DFT results

WS4 in C2
functional: r2SCAN+D4
formation energy: -0.51 eV/atom

ThRhSb in R3m
functional: r²SCAN
formation energy: -1.07 eV/atom

La6CdPb in Fm-3m
functional: r²SCAN
formation energy: -0.33 eV/atom

Cs2IBrF2 in I4mm
functional: r²SCAN
formation energy: -1.97 eV/atom

Li5Rh2 in P4/mbm
functional: r2SCAN+rVV10
formation energy: -0.07 eV/atom

Sr2SiP4 in I-42d
functional: r2SCAN+rVV10
formation energy: -0.91 eV/atom

Y2HgS4 in Fd-3m
functional: r²SCAN
formation energy: -1.77 eV/atom

Ca3Pt4In4 in I-43m
functional: r²SCAN
formation energy: -0.72 eV/atom

zinc tungstate in P2/c
functional: r2SCAN+D4
formation energy: -2.17 eV/atom
experiment: formation enthalpy -293 kcal/mol (298 K)

SrPtH3 in Pm-3m
functional: GGA-PBEsol
formation energy: -0.63 eV/atom

TlTe2 in C2/c
functional: r2SCAN+rVV10
formation energy: -0.13 eV/atom

Ir2Pt3Al2P in P-42m
functional: GGA-PBE
formation energy: -0.55 eV/atom